DFT results

formula & theory & remark & result \\
\hline
the reaction Al(CH3CH(CH2)CH3)(Cp)* → Al(Cp)* + CH3CH(CH2)CH3* on Al/Ni-terminated NiAl(110) & rev-vdW-DF2 & - & d(Al–C) at the transition state for the bond being cleaved 2.73 Å; TS imaginary mode frequency with a frozen slab (absolute value) 81 cm⁻¹; net charge on the adsorbate at the saddle point (Bader partitioning) 0.08 e; zero-point energy contribution to the forward activation barrier -0.01 eV \\
surface step Al(C$_{2}$H$_{5}$)$_{3}$Cl* + RuCl(CO)$_{3}$* → Al(C$_{2}$H$_{5}$)$_{2}$Cl* + Ru(C$_{2}$H$_{5}$)Cl(CO)$_{3}$* on the aluminum-terminated (100) face of RuAl & rev-vdW-DF2 & the barrier may be too low, as DFT didn't follow the whole path; the barrier may be far too high, as the path may not begin at the reactant's lowest pose; an earlier saddle may be higher & d(Al–C) at the transition state for the bond being cleaved 2.80 Å; length of the forming C-Ru bond in the transition state 2.95 Å; TS imaginary mode frequency with a frozen slab (absolute value) 122 cm⁻¹; net charge on the adsorbate at the saddle point (Bader partitioning) -2.63 e; zero-point energy contribution to the forward activation barrier -0.04 eV \\
AlH(CH$_{3}$)$_{2}$Br* + ScBr$_{2}$* → AlH(CH$_{3}$)Br* + Sc(CH$_{3}$)Br$_{2}$* on Al$_{3}$Sc(111) (Al/Sc termination) & rev-vdW-DF2 & the saddle is only one stage's, and another may be higher; DFT didn't follow the whole path & d(Al–C) at the transition state for the bond being cleaved 3.54 Å; length of the forming C-Sc bond in the transition state 2.20 Å; TS imaginary mode frequency with a frozen slab (absolute value) 29 cm⁻¹; net charge on the adsorbate at the saddle point (Bader partitioning) -1.19 e; zero-point energy contribution to the forward activation barrier -0.05 eV \\